{"compound": "MgCu4P2", "space_group": "P42/mnm", "system": "-2.4% (001) biaxial strain, out-of-plane dimension fixed", "method": "HSE03", "density of states within about 0.4 eV of the Fermi level [states/eV per atom]": 0.091, "energy relative to the unstrained cell [meV/atom]": 12.15, "mean in-plane stress, positive in tension [GPa]": -6.223}
{"compound": "Rh10SnPb", "space_group": "C2/m", "method": "WC", "density of states within about 0.4 eV of the Fermi level [states/eV per atom]": 1.257}
{"compound": "Ti3NbCu2Al6", "space_group": "R3m", "method": "DFT-HSE06", "density of states within about 0.4 eV of the Fermi level [states/eV per atom]": 0.535, "energy of mixing from Nb2CuAl3 and Ti2CuAl3 in the R-3m structure [meV/atom]": 31.21}
{"compound": "AuSn", "space_group": "I4/mmm", "method": "DFT-PBEsol", "density of states within about 0.4 eV of the Fermi level [states/eV per atom]": 0.450, "highest zone-centre vibration of the computed cell [cm⁻¹]": 135.2}
{"compound": "HfTiZr6Pd4", "space_group": "I4mm", "method": "DFT-PBEsol", "density of states within about 0.4 eV of the Fermi level [states/eV per atom]": 0.739, "shear modulus (Hill average) [GPa]": 52.35, "Young's modulus (Hill average) [GPa]": 139.4, "highest zone-centre vibration of the computed cell [cm⁻¹]": 241.2, "energy of mixing from HfZr3Pd2 and TiZr3Pd2 in the P4mm structure [meV/atom]": 4.504, "Poisson's ratio (Hill average)": 0.332}
{"compound": "W2Ti2S7Se", "space_group": "P3m1", "system": "+3% (0001) biaxial strain, out-of-plane dimension fixed", "method": "HSEsol", "density of states within about 0.4 eV of the Fermi level [states/eV per atom]": 0.212}
{"compound": "Pt2PdAl", "space_group": "Fmmm", "method": "optB88-vdW", "density of states within about 0.4 eV of the Fermi level [states/eV per atom]": 0.579}
{"compound": "HfTiTa2Ge2", "space_group": "P4mm", "method": "DFT-PBEsol", "density of states within about 0.4 eV of the Fermi level [states/eV per atom]": 0.490, "highest zone-centre vibration of the computed cell [cm⁻¹]": 260.6, "energy of mixing from HfTaGe and TiTaGe in the P4/nmm structure [meV/atom]": 10.12}
{"compound": "Hf3Rh6Zn2Ga", "space_group": "Immm", "method": "DFT-HSE06", "density of states within about 0.4 eV of the Fermi level [states/eV per atom]": 0.331, "energy of mixing from HfRh2Zn and HfRh2Ga in the Fm-3m structure [meV/atom]": -5.612}
{"compound": "MgCd2TeSe2", "space_group": "C2/m", "method": "DFT-HSE06", "density of states within about 0.4 eV of the Fermi level [states/eV per atom]": 0.055}
{"compound": "Ti3GaC", "space_group": "Pm-3m", "method": "MS2", "density of states within about 0.4 eV of the Fermi level [states/eV per atom]": 0.633}
{"compound": "Zr6CB5", "space_group": "P4/mmm", "system": "on the lattice of Zr6CN5", "method": "HISS", "density of states within about 0.4 eV of the Fermi level [states/eV per atom]": 0.371}